Simulation summary

Calculations on the aqueous cleavage of the Ge-O bond of Ge(GeH3)3-OGeH3 (a cluster model of germanium's native oxide) by H2O2 (keeping its O-O bond) (1 M etchant, +3 explicit H2O, direct reaction, no adduct formed) with LC-ωPBE-D3(BJ)/SMD//B3LYP-D4 (remark: this method missed its lab check; rough, as its top isn't a saddle) yield a Gibbs free energy barrier at 25 °C (largest rise from the reactants or any preceding minimum) of 108.8 kJ mol⁻¹ and a log₁₀(k_TST/s⁻¹) per bond (25 °C, [etchant] = 1 M) of -6.3.
Calculations on diffusion of the pair of substitutional S and a vacancy on Rh sites along the Σ3 (112)[1-10] symmetric tilt grain boundary in CsCl-type RhAl with RPBE (remark: not checked against measurements) yield a migration activation energy E_a,m parallel to [1-10] of 3.32 eV.
With r²SCAN ΔSCF, we obtain for W on Hf's site next to a vacancy of O in HfZrO4 (Pc) (polar orthorhombic phase, Hf and Zr in alternate (001) planes, charge +2, on the O site with 2 Hf at 2.13 to 2.25 Å and 2 Zr at 2.13 to 2.26 Å, atom: W with 6 O at 1.85 to 2.19 Å, part of the defect) (remark: such values missed their lab check, which had only other elements; the ground state's spin is unsure) a W 4f XPS chemical shift vs. W on the Hf site (q = +2) of -1.74 eV, an initial-state component of the W 4f XPS chemical shift, referenced to tungsten substituting for hafnium in the +2 charge state of -1.50 eV and a final-state screening term in ΔE_B(W 4f) relative to W_Hf(q = +2) of -0.24 eV.
Calculations on the reaction BH2OC(CH3)(CHC(CH3)(O))* → BHOC(CH3)(CHC(CH3)(O))* + H* on Ru(10-15) with harmonic transition-state theory on RPBE//rev-vdW-DF2 (remark: a lower, chelated state may have been missed) yield a log10 k_fwd (s⁻¹) at 200 °C of 13.0, a log10 k_fwd (s⁻¹) at 300 °C of 13.1 and a log10 k_fwd (s⁻¹) at 400 °C of 13.1.